r2SCAN meta-GGA gives interstitial Y in a-SiN:H with 20 at.% H (charge +3, mean over cells' lowest sites) (remark: the glass is a bond-switching model) an atoms-in-molecules (AIM) charge on Y of 2.19 e and a total magnetic moment of 0 μB.
r2SCAN meta-GGA predicts that an extra Y atom in amorphous Si3N4 (charge +1, mean over cells) (remark: a learned potential made the glass; the guest binds to a flaw of the glass in some cells) has a Q_Bader(Y) at the initial minimum of the migration path of 2.05 e, a total spin magnetic moment at the initial NEB endpoint of 0 μB, a shortest interatomic distance to Y in the initial state of migration of 2.27 Å and a host strain energy at the start of the migration path of 4.58 eV.
r2SCAN meta-GGA gives an extra Y atom in amorphous Ru50Ta50 (relaxed from the largest voids, mean over sites) (remark: a learned potential made the glass) a QB(Y) at the TS of the lowest-Ea hop of 1.41 e, a V_Bader(Y) at the lowest-barrier saddle point of 14.1 Å³, a m_Y at the transition state (TS) of the lowest-barrier hop of 0.0 μB and a nearest-neighbor distance of Y at the saddle point of the lowest-barrier hop of 2.65 Å.
rev-vdW-DF2 gives one yttrium atom on free-standing monolayer 1H-TaS2 with one tantalum vacancy (where it lands) an atoms-in-molecules (AIM) charge on Y of 1.83 e, a Hirshfeld-partitioned spin magnetization on Y of 0.00 μB, a total magnetic moment of 0 μB and a shortest yttrium–sulfur distance of 2.49 Å.
r2SCAN meta-GGA predicts that Ir-site Y at the (111) ISF in Ir [#225] has a QTAIM charge of Y in the site adjacent to the fault plane of 1.62 e, a distance between yttrium and its closest atom, for Y on the site nearest the fault plane of 2.78 Å, a Q_Bader(Y), far from the fault of 1.62 e, a shortest bond length of Y in the bulk-like region away from the fault of 2.77 Å and a relaxation volume Ω_rel in the bulk-like region distant from the fault of 8.1 Å³.
r2SCAN meta-GGA predicts that yttrium interstitial in amorphous Ti42C17N41 (relaxed from the largest voids, mean over sites) (remark: a learned potential made the glass) has a QB(Y) at the TS of the lowest-Ea hop of 1.95 e, a V_Bader(Y) at the lowest-barrier saddle point of 13.7 Å³, a m_Y at the transition state (TS) of the lowest-barrier hop of 0.0 μB and a nearest-neighbor distance of Y at the saddle point of the lowest-barrier hop of 2.18 Å.
r2SCAN meta-GGA predicts that Pt-site Y at the (111) ISF in Pt [#225] has a QTAIM charge of Y in the site adjacent to the fault plane of 1.76 e, a distance between yttrium and its closest atom, for Y on the site nearest the fault plane of 2.828 Å, a Q_Bader(Y), far from the fault of 1.75 e, a shortest bond length of Y in the bulk-like region away from the fault of 2.813 Å and a relaxation volume Ω_rel in the bulk-like region distant from the fault of 7.5 Å³.
r2SCAN meta-GGA gives a substitutional Ge impurity at the Y site (GeY) in cubic Y2O3 (charge +1, on the Y site with 6 O at 2.25 to 2.33 Å, atom: Y with 6 O at 2.21 to 2.54 Å, 4.0 Å from the defect) a ground-state Bader charge of Y of 2.20 e and an Y Bader charge variation ΔQ with respect to the perfect lattice of 0.00 e.
r²SCAN (VASP) gives In-site Y at the (111) ISF in InAs [#216] (charge 0) a QTAIM charge of Y in the site adjacent to the fault plane of 1.8 e, a minimum Y–As separation for the site nearest the fault plane of 2.766 Å, an off-center displacement of Y at the site closest to the fault plane of 0.05 Å, a Q_Bader(Y), far from the fault of 1.8 e, a minimum Y–As distance far from the fault plane of 2.764 Å and a distance of the Y atom from its ideal site in the bulk-like region far from the fault of 0.01 Å.
r2SCAN meta-GGA predicts that Ru-site Y at the energy barrier top for 1/3[1-100] shear on (0001) in Ru [#194] has a QTAIM charge of Y in the site adjacent to the fault plane of 1.50 e, a distance between yttrium and its closest atom, for Y on the site nearest the fault plane of 2.72 Å, a Q_Bader(Y), far from the fault of 1.47 e, a shortest bond length of Y in the bulk-like region away from the fault of 2.752 Å and a relaxation volume Ω_rel in the bulk-like region distant from the fault of 9.7 Å³.
r²SCAN (VASP) predicts that In-site Y at the (111) ISF in InSb [#216] (charge 0) has a QTAIM charge of Y in the site adjacent to the fault plane of 1.7 e, a minimum Y–Sb separation for the site nearest the fault plane of 2.979 Å, an off-center displacement of Y at the site closest to the fault plane of 0.05 Å, a Q_Bader(Y), far from the fault of 1.7 e, a minimum Y–Sb distance far from the fault plane of 2.975 Å and a distance of the Y atom from its ideal site in the bulk-like region far from the fault of 0.01 Å.
r²SCAN+rVV10 predicts that one Y atom on a free-standing pristine PtS2 monolayer with the octahedral 1T structure (where it lands) has an atoms-in-molecules (AIM) charge on Y of 1.89 e, a Hirshfeld-partitioned spin magnetization on Y of 0.02 μB, a total magnetic moment of 1 μB, a shortest yttrium–sulfur distance of 2.52 Å and a shortest yttrium–platinum distance of 2.83 Å.
r²SCAN+rVV10 predicts that one Y atom on a free-standing octahedral (1T) PtSe2 monolayer missing one Se atom from its upper face (where it lands from above) has an atoms-in-molecules (AIM) charge on Y of 1.78 e, a Hirshfeld-partitioned spin magnetization on Y of 0.12 μB, a total magnetic moment of 1 μB and a shortest yttrium–platinum distance of 2.63 Å.
r2SCAN meta-GGA predicts that yttrium interstitial in amorphous Si4O5N2 (charge +3, mean over cells' lowest sites) (remark: a learned potential made the glass) has an atoms-in-molecules (AIM) charge on Y of 2.31 e and a total magnetic moment of 0 μB.
r2SCAN meta-GGA gives Y on W's site at the top of the slip by 1/2[1-11] on (110) in W [Im-3m] a QTAIM charge of Y in the site adjacent to the fault plane of 1.31 e, a distance between yttrium and its closest atom, for Y on the site nearest the fault plane of 2.824 Å, a Q_Bader(Y), far from the fault of 1.28 e, a shortest bond length of Y in the bulk-like region away from the fault of 2.813 Å and a relaxation volume Ω_rel in the bulk-like region distant from the fault of 6.9 Å³.
r²SCAN (VASP) gives Al-site Y at the (111) ISF in AlN [#216] (charge 0) a QTAIM charge of Y in the site adjacent to the fault plane of 2.0 e, a minimum Y–N separation for the site nearest the fault plane of 2.157 Å, an off-center displacement of Y at the site closest to the fault plane of 0.04 Å, a Q_Bader(Y), far from the fault of 1.9 e, a minimum Y–N distance far from the fault plane of 2.157 Å and a distance of the Y atom from its ideal site in the bulk-like region far from the fault of 0.00 Å.
r2SCAN meta-GGA gives Y on Ti's site next to interstitial H in anatase TiO2 [I41/amd] (charge 0, atom: Y with 6 O at 2.11 to 2.29 Å, part of the defect) a ground-state Bader charge of Y of 2.23 e.
r²SCAN+rVV10 gives isolated Y atom on substrate-free single-layer h-BN with a 21.8° misorientation tilt boundary of pentagons and heptagons having homonuclear B-B bonds (where it lands from below) an atoms-in-molecules (AIM) charge on Y of 1.04 e, a Hirshfeld-partitioned spin magnetization on Y of 0.86 μB, a total magnetic moment of 1 μB, a shortest yttrium–boron distance of 2.38 Å and a shortest yttrium–nitrogen distance of 2.59 Å.
r²SCAN on r²SCAN+rVV10 geometries predicts that a Y atom (bonded to 6 N and 3 C) of gaseous tris(N,N'-diisopropylformamidinato)yttrium (Y(iPr-fmd)3) (isolated molecule) has a ground-state Bader charge of Y of 2.23 e and a final-state Bader charge of Y, including the core-hole charge of 2.47 e.
r²SCAN+rVV10 predicts that one Y atom on suspended single-layer 1H-MoS2 with two adjacent S2 double vacancies, each an empty column (where it lands) has an atoms-in-molecules (AIM) charge on Y of 1.74 e, a Hirshfeld-partitioned spin magnetization on Y of 0.02 μB, a total magnetic moment of 1 μB, a shortest yttrium–sulfur distance of 2.56 Å and a shortest yttrium–molybdenum distance of 2.86 Å.
r2SCAN meta-GGA gives yttrium interstitial in amorphous W2N (relaxed from the largest voids, mean over sites) (remark: a learned potential made the glass) a QB(Y) at the TS of the lowest-Ea hop of 1.84 e, a V_Bader(Y) at the lowest-barrier saddle point of 13.3 Å³, a m_Y at the transition state (TS) of the lowest-barrier hop of 0.0 μB and a nearest-neighbor distance of Y at the saddle point of the lowest-barrier hop of 2.23 Å.